Computed values

1. β-CSi, C-site vacancy complexed with N incorporated on the C sublattice, 3C polytype, charge 0, spin 1/2, about Cs symmetry, nucleus: C with 4 Si at 1.87 to 1.89 Å, 1.87 Å from the atom with the most spin, mean of 2 alike: HSE06 hybrid DFT carbon-13 contact hyperfine coupling 12.9 MHz, dipolar part of the ¹³C hyperfine interaction, (A∥ − A$_{iso}$)/2 2.25 MHz, Voronoi spin population of the atom 0.021 electrons, spin-up minus spin-down s occupation in the atom's PAW sphere 0.002 electrons, spin-up minus spin-down p occupation in the atom's PAW sphere 0.010 electrons